Hg3 Se4 Sn1 (I-42m) / WC / mean electron effective mass 0.24 m_e
Ba3Lu2O6 (I4/mmm) / DFT (PBEsol) / mean electron effective mass 1.14 m_e